Simulation summary

PW6B95-D3(BJ)//ωB97X-D3(BJ) gives the post-reaction complex for the gas-phase ligand metathesis VOCl3 + Al(CH3)3 → VO(CH3)Cl2 + Al(CH3)2Cl (singlet state) (remark: not checked against measurements) an enthalpy relative to the separated reactants at 298 K of -117.7 kJ mol⁻¹.

optB88-vdW//r2SCAN+rVV10 gives the reaction [C2H3O2]* + Mo(MeCp)(CO)2(NO) → [C2H3O2]Mo(MeCp)(CO)(NO)* + CO (Mo(MeCp)(CO)2(NO) = dicarbonyl(methylcyclopentadienyl)(nitrosyl)molybdenum) at a full inhibitor layer of acetic acid (bound by AcOH + OH* → C2H3O2* + H2O; 5.4 per nm²) on a-Al2O3 with an OH site density of 7.2 sites/nm² (1.11 nm² surface unit cell) (remark: not checked against measurements; one patch of a glass that a learned potential made; the reference layer relaxed to a lower form; the slab has a lower form) a reaction energy to the adsorbed products, relative to the separated reactants of 0.53 eV and an overall reaction energy, separated reactants to separated products of 0.66 eV.

HSE06 on r2SCAN geometries predicts that an In atom (with a share of the trapped electrons; neighbours O at 2.05, 2.16, 2.20, 2.31 and 2.42 Å; nearest metal Zn at 2.98 Å; 2.14 Å from the defect) at an O vacancy holding one H (charge -1; as H on metal; the missing O was bonded to 1 In, 1 Ga and 2 Zn; nearest metals In at 1.4 Å, In at 2.1 Å, In at 2.1 Å, Zn at 3.0 Å and Ga at 3.4 Å) in amorphous InGaZnO_x (In/Ga/Zn molar ratio 4/2/3) (remark: such values missed their lab check, which had only other elements; a learned potential made the glass; metals trap two of the electrons, and in HSE06 such forms are almost never as stable as charge +1) has a ¹¹⁵In nuclear quadrupole coupling constant (C_Q) of -227 MHz and an asymmetry parameter η of the electric field gradient tensor of 0.34.

HSE06 (relaxed in HSE06) predicts that hydrogen interstitial (H_i) in a-In-Ga-Zn-O with In:Ga:Zn = 3:2:1 (174-atom cell, configuration 6, Fermi energy at the conduction band edge, ½H2 reference) (remark: a learned potential made the glass; not checked against measurements) has a min. E_f over sites (charge state +1) of -1.15 eV, a formation energy at the energetically preferred site for net charge -1, taking only the hydride form for the -1 state of 0.79 eV and a formation energy at the energetically preferred site for a hydroxyl beside a pair of trapped electrons, net charge -1 of 0.05 eV.

r2SCAN ΔSCF on r2SCAN+rVV10 geometries predicts that an N atom (bonded to 3 C, and to Si of the surface) of intact adsorbed NMe3 on adsorbate-free CoSi2(111) cut to expose an intact Si-Co-Si sandwich layer (θ = 0.91 nm⁻²) (remark: not checked against measurements) has a core-level N 1s binding-energy shift (relative to N bonded to 3 C in gaseous NMe3, after adding the adsorbate-free surface's work function) of 1.14 eV, an initial-state part of the N 1s shift (relative to N bonded to 3 C in gaseous NMe3, after adding the adsorbate-free surface's work function) of 3.93 eV and a final-state (screening) part of the N 1s shift (relative to N bonded to 3 C in gaseous NMe3, after adding the adsorbate-free surface's work function) of -2.79 eV.

transition-state theory on r2SCAN+rVV10 gives the reaction EtSH → SEt* + H* (by S-H scission; EtSH = ethanethiol) on bare (110) face of molybdenum (1.12 nm² supercell, gas pressure 10 Pa) (remark: this method missed its lab check on sticking probabilities; with estimated vibrations) a log10 of the first-order pre-exponential factor for reaction of the adsorbed species in s⁻¹ at 250 °C of 13.3 and a log10[k(250 °C)/s⁻¹] for the adsorbed precursor state reacting of 11.7.

harmonic transition-state theory on r2SCAN+rVV10//rev-vdW-DF2 gives the surface reaction AlH(CH3)2_ads → AlH(CH3)_ads + CH3_ads at the Al-terminated (001) surface of θ-CuAl2 (remark: the same calculation in rev-vdW-DF2 missed its lab check on barriers) a log₁₀ of the forward rate constant k_f (s⁻¹) at 200 °C of 10.4, a log₁₀ of the forward rate constant k_f (s⁻¹) at 300 °C of 10.6, a log₁₀ of the forward rate constant k_f (s⁻¹) at 400 °C of 10.7, a log10 of the reverse rate constant in s⁻¹ at 300 °C, per site at unit coverages of 10.9 and a log10 of the reaction probability per incident gas molecule at 300 °C of 0.0.

HSE06 on r2SCAN geometries gives an In atom (neighbours O at 2.02, 2.07 and 2.16 Å; nearest metal In at 3.12 Å; 2.83 Å from the defect) with the most spin in its sphere at interstitial H (charge 0; as a hydroxyl; nearest metals Ga at 2.4 Å, Ga at 2.6 Å, In at 2.7 Å, In at 2.8 Å and Ga at 2.8 Å) in amorphous In-Ga oxide (In:Ga = 1:1) (remark: not checked against measurements; a learned potential made the glass; this method's Ga and In couplings were 30 to 70% too small in two measured radicals; the isotropic part lacks core polarization; this form is never the stable one in HSE06) an isotropic ¹¹⁵In HFCC of 4841 MHz, a smallest-magnitude principal value of the ¹¹⁵In hyperfine tensor of 4721 MHz, a ¹¹⁵In hyperfine coupling tensor principal component (intermediate in magnitude) of 4724 MHz and a ¹¹⁵In hyperfine coupling tensor principal component (largest in magnitude) of 5079 MHz.

r2SCAN on r2SCAN+rVV10 geometries predicts that an O atom (bonded to C and Al, and to Hf of the surface) of intact adsorbed AlMe2(OiPr) on hydroxylated monoclinic HfO2(-111) surface (2.3 terminal OH/nm², 2.3 bridging OH/nm²) (θ = 0.76 nm⁻²) has a ground-state Bader charge of O of -1.33 e, a QTAIM charge of O in the presence of the core hole, including the hole's charge of -0.79 e and an adsorbate Bader electron gain in the core-hole state (overstates charge transfer) of 0.20.

rev-vdW-DF2 predicts that the reaction Mo((CH3)3CN)2(N(CH3)2)2(NH2)* + H* → Mo((CH3)3CN)2(N(CH3)2)(NH2)* + HN(CH3)2* on Mo/N-terminated β-Mo2N(001) has a Mo–N distance in the transition state, breaking bond of 3.53 Å, a r(N···H) of the newly forming bond in the transition structure of 1.45 Å, a ν‡ (magnitude of the imaginary frequency, fixed slab) of 1247 cm-1, a net charge on the adsorbate at the saddle point (Bader partitioning) of -1.51 e and a ZPE correction to the forward barrier of -0.01 eV.

HSE06+D3(BJ)//r2SCAN+rVV10 gives an isolated Ru adatom on clean β-Si3N4(0001) (remark: the same calculation in r2SCAN+rVV10 missed its lab check on metal adatoms; the surface is metastable, as it has a lower form) an adsorption energy referenced to the isolated gas-phase atom (negative if bound) of -5.102 eV.

HISS gives a carbon dangling bond (three silicon neighbors) with added hydrogen near the interface between Al2O3 and the (0001) face of 4H-SiC (C-face (000-1) 4H-SiC under study at interface 2 with Al2O3, defect depth 1.1 Å in the 4H-SiC) (remark: one site in one model; a lower structure may be missing; the same calculation in HSE06 missed its lab check) an energy required to remove the H atom to a free neutral atom at fixed defect charge 0 of 4.25 eV, an energy gained on binding a free H atom with the Fermi level at the top of the 4H-SiC valence band of 4.25 eV, an E_bind(H) (isolated-atom reference, exothermic positive, E_F at midgap of 4H-SiC) of 4.12 eV and a BE w.r.t. free H atom (positive = bound, E_F at 4H-SiC CB edge) of 2.28 eV.

DFT (r2SCAN) predicts that an O atom (bonded to 1 In and 2 Ga; to 1 In, 1 Ga and 1 Zn without the defect; 3.94 Å from the defect) at interstitial H (charge -1; as a hydroxyl; nearest metals Ga at 2.4 Å, Zn at 2.7 Å, In at 2.7 Å, Ga at 2.9 Å and Ga at 3.0 Å) in InGaZnO4 (amorphous) (remark: such values missed their lab check; a learned potential made the glass; metals trap two of the electrons, and in HSE06 such forms are almost never as stable as charge +1; includes a lasting rearrangement of the glass) has a C_Q (e²qQ/h) of ¹⁷O of 5.48 MHz and an asymmetry parameter η of the electric field gradient tensor of 0.51.

TASK on r2SCAN geometries predicts that SiGe (space group F-43m) doped with 2.2×10²⁰ cm⁻³ Ga occupying 0.926% of the Ge sublattice (ordered alloy, neutral dopants in a periodic supercell, undoped r2SCAN lattice parameters, without SOC) (remark: not checked against measurements) has an E_V − E_F (undoped host with the same number of holes in jellium) of 0.153 eV.

DFT (LDA) gives anatase TiO2 co-doped with 1 Be and 1 W on Ti sites per 8 formula units (relaxed to zero stress, lowest-energy configuration sampled, SG P1, axes as in ideal anatase, a ≤ b) (remark: the same calculation in PBEsol on the r2SCAN+rVV10 structure missed its lab check) an ion-clamped dielectric constant in the a direction of 6.23, an ε_∞ (E ∥ b) of 6.36 and an ε^∞_cc of 5.83.

hybrid DFT (HSE06) gives Ga substituting for Hf near the a-HfO2/a-InGaZn4O7 interface (3.8 Å into the amorphous HfO2 from interface 1, at a site bonded to 7 O, Fermi level at the VBM of amorphous InGaZn4O7, against α-Ga and hcp Hf) (remark: one site in one model; includes a wider rearrangement of the stack; not converged with the cell's size; a hybrid's energy for a metal is a doubtful reference; not checked against measurements) an E_f (q = 0) of 7.37 eV.

r2SCAN+rVV10 gives bis(ethylcyclopentadienyl)ruthenium adsorbed on a full inhibitor layer of ethanethiol (bound by EtSH → C2H5S* + ½ H2; 6.3 per nm²) on bare (0001) face of ruthenium (1.57 nm² surface unit cell) a nearest molecule-to-inhibitor H-H distance of 2.04 Å, a vertical position of the precursor's Ru atom relative to the topmost non-hydrogen atom of the unperturbed layer, positive above of 3.7 Å and a Bader net charge of the adsorbate of 0.00 e.

DFT (PBEsol) predicts that lanthanum-doped ZrO2 in the polar Pca2_1 phase, La on 6.25% of cation sites with compensating V_O on 1.56% of O sites ((001) film, -2% biaxial strain, Zr30La2O63 SQS cell, single domain, axis 1 = long axis, axis 3 ∥ P (fluorite reference)) (remark: not checked against measurements) has a C11 of 386 GPa, a C22 of 342 GPa, a C33 of 373 GPa, a C23 of 136 GPa, a C13 of 132 GPa and a C12 of 171 GPa.

PBE0-D3(BJ) predicts that the gas-phase reaction HfMe4 + NH3 → HfMe3(NH2) + CH4 (remark: not checked against measurements) has an enthalpy of reaction at 298 K of -113.0 kJ mol⁻¹ and a reaction entropy at a temperature of 298 K and a pressure of 1 bar of 7 J/(mol K).

DFT (r2SCAN) gives an O atom (bonded to 3 In; 3.71 Å from the defect) at interstitial H (charge -1; as a hydroxyl; nearest metals In at 2.7 Å, In at 2.7 Å, In at 2.7 Å, In at 2.8 Å and In at 2.9 Å) in amorphous In-Ga oxide (In:Ga = 3:1) (remark: not checked against measurements; a learned potential made the glass; it may ionize in a larger cell; metals trap two of the electrons, and in HSE06 such forms are almost never as stable as charge +1; without the cell's charged background, about 0.2 eV higher per unit of positive charge; with the core hole its sign may differ) an initial-state ΔBE(O 1s) vs. the O mean in the defect-free film of -0.33 eV and a change in the atom's initial-state O 1s binding energy on introducing the defect of -0.29 eV.

r2SCAN+rVV10 gives Si(NCO)4 adsorbed on bare Cu(111) (coverage 1.14 per nm², intact) a substrate deformation energy E_def,sub of 0.00 eV, a deformation energy of the adsorbate of 0.01 eV, an adsorbate-slab interaction energy, excluding deformation energies of -0.77 eV and an E_ads,nl (nonlocal dispersion part of the adsorption energy) of -0.56 eV.

transition-state theory on rev-vdW-DF2//r2SCAN+rVV10 gives tricarbonyl(cycloheptatriene)molybdenum adsorbed on methylated amorphous SiO2 with 2.8 Si-CH3/nm² and 1.4 OH/nm² (model of SiOCH) (1.45 nm² surface unit cell) (remark: not checked against measurements; one patch of a glass that a learned potential made; the slab may have a lower form) an activation energy of non-dissociative desorption at 250 °C (Arrhenius) of 0.61 eV, a log10 of the rate coefficient for molecular desorption in s⁻¹ at 150 °C of 11.2 and a log10 of the rate coefficient for molecular desorption in s⁻¹ at 250 °C of 12.6.

DFT (PBEsol) gives antipolar orthorhombic (Pbca) Hf0.5Zr0.5O2 with Al on 6.25% of the cation sites, Si on 3.12% of the cation sites and compensating vacancies on 1.56% of the O sites (stress-free, one quasi-random Zr15Hf14Al2SiO63 cell) (remark: not checked against measurements) a shortest cell edge in the pseudocubic setting of 5.004 Å, a second-longest pseudocubic lattice parameter of 5.044 Å and a longest cell edge in the pseudocubic setting of 5.177 Å.

optB88-vdW//rev-vdW-DF2 predicts that the reaction Ir(EtCp)(chd)* → Ir(EtCp)* + chd* on Ir(111) (chd: 1,3-cyclohexadiene) (remark: this method puts whole depositions too far uphill) has an energy of reaction with all species adsorbed separately of -2.96 eV.